At the DFT (PBE) level, Eu(OH)Cl in No. 156 shows a ΔHf of -2.1 eV/atom. At the r²SCAN+rVV10 level, RaSr2Br6 in No. 164 shows a ΔHf of -2.4 eV/atom. According to DFT (PBE), TbRuGe in No. 62 has a ΔHf of -0.7 eV/atom. According to r²SCAN+U, Li2Co2GeO5 in No. 2 has a ΔHf of -1.8 eV/atom. According to DFT (PBE), Na3CoH6 in No. 225 has a ΔHf of -0.2 eV/atom. According to r2SCAN meta-GGA, Na3Lu4Ti2O8 in No. 166 has a ΔHf of -2.8 eV/atom. At the DFT (PBE) level, AlPS in No. 198 shows a ΔHf of -0.6 eV/atom. According to r²SCAN+rVV10, TlCdCl3 in Pnma has a ΔHf of -1.4 eV/atom. According to r2SCAN meta-GGA, Na2SnSe3 in No. 12 has a ΔHf of -0.9 eV/atom. According to DFT (PBE), europium orthosilicate in No. 12 has a ΔHf of -2.9 eV/atom. According to DFT (PBE), CaPb3N in No. 221 has a ΔHf of 0.3 eV/atom. According to r2SCAN meta-GGA, wolframite-type gallium tantalate has a ΔHf of -2.7 eV/atom.